First-principles data

hybrid DFT (HSE06) predicts that the manganese–magnesium complex (Mn(Ga)–Mg(Ga)) in gallium(III) nitride (GaN) (charge 0, spin 3/2, about Cs symmetry, nucleus: Ga with 4 N at 1.90 to 2.01 Å, 3.23 Å from the atom with the most spin, mean of 2 alike) has a ⁶⁹Ga quadrupole coupling constant of 18.8 MHz, an electric field gradient asymmetry parameter of 0.74, a local spin population from Voronoi analysis of 0.010 electrons, a spin-up minus spin-down s occupation in the atom's PAW sphere of 0.004 electrons and a p contribution to the site's PAW-sphere spin magnetisation of 0.007 electrons.